Simulation summary

HSE predicts that a Se substitutional next to an In substitutional (SeSi–InSi) in silicon (charge 0, spin 1/2, about C3v symmetry, nucleus: Se with 3 Si at 2.48 Å and 1 In at 2.74 Å, part of the defect, 2.48 Å from the atom with the most spin) (remark: probably depends on the cell's size; the isotropic part lacks core polarization; in a test radical the isotropic part was over 25% off the all-electron value) has a principal ⁷⁷Se hyperfine value (smallest in size) of 1337 MHz, a principal ⁷⁷Se hyperfine value (middle in size) of 1337 MHz and a principal ⁷⁷Se hyperfine value (largest in size) of 1384 MHz.